LaGeSe3 in P21/c was studied in r²SCAN+rVV10, where its elastic shear modulus equals 30 GPa and its elastic modulus equals 75 GPa.

A (110)-oriented surface of Rb2SnO3 (rubidium stannate) in Cmcm was studied in r2SCAN, where its ionization potential (IP) equals 3.24 eV.